Simulation summary

We ran LDA on Zn6S3SeTe2 (Pmm2) and found that its hole mass (harmonic mean over directions) is 0.242 m_e.
When PbAl2S4 (Cccm) is calculated with PBEsol (remark: doubtful), the hole mass (harmonic mean over directions) is 0.738 m_e.
We ran PBEsol on HfGeZr2S8 (C222) (remark: doubtful) and found that its hole mass (harmonic mean over directions) is 0.650 m_e.
When ScGaN2 (P-4m2) (+4.5% axial strain in the [100] direction) is calculated with PBEsol, the hole mass (harmonic mean over directions) is 1.367 m_e, the energy relative to the unstrained cell is 13.42 meV/atom and the uniaxial stress, positive in tension is 7.130 GPa.
When SnSrTi2O6 (P4mm) is calculated with PBEsol (remark: doubtful), the hole mass (harmonic mean over directions) is 0.736 m_e.
When Pb5S2SeTe2 (I4mm) is calculated with optB88-vdW, the hole mass (harmonic mean over directions) is 0.343 m_e.
When RbKH2 (P4/mmm) is calculated with TPSS, the hole mass (harmonic mean over directions) is 1.045 m_e.
When NaBiTiSnO6 (R3) (-2% uniaxial strain along [11-20]) is calculated with SCAN, the hole mass (harmonic mean over directions) is 1.620 m_e.